Simulation summary

Formula & Symmetry & System & Method & Remark & Result \\
\hline
GeSiN2O & P21 & - & revPBE+D3(BJ)-ATM & - & conduction-band effective mass 0.43 m_e \\
SnWO5 & Pm & -1.2% uniaxial strain along [001] & DFT (PBE) & doubtful & conduction-band effective mass 0.55 m_e \\
ScBN2 & P4/mmm & - & MACE-MPA-0 (machine-learned potential) & - & incompressibility 224 GPa \\
Ca2BiTaO6 & P4/mmm & - & MACE-MPA-0 (machine-learned potential) & - & average volume per atom 15 Å3/atom \\
Cu2Ir & I4/mmm & under biaxial strain of -1.5% in the (110) plane & DFT-LDA & - & average DOS within approximately ±0.2 eV of the Fermi level 0.867 states/eV per atom; avg. Fermi velocity vF 3.891 10⁵ m/s; strain energy 5.283 meV per atom; mean in-plane normal stress in the tension-positive convention -5.093 GPa \\
Ga2Cu2SSe3 & P3m1 & - & PBE+D3(BJ) & without LO-TO splitting & ω_max(Γ) 273 cm-1 \\
Y2MnCoPb2 & P-4m2 & - & DFT (PBEsol) & - & average volume per atom 22 Å3/atom \\
HgMgSe2 & P3m1 & - & r2SCAN meta-GGA & - & lowest ω_opt(Γ) (< 0 if imaginary) 33.95 cm-1 \\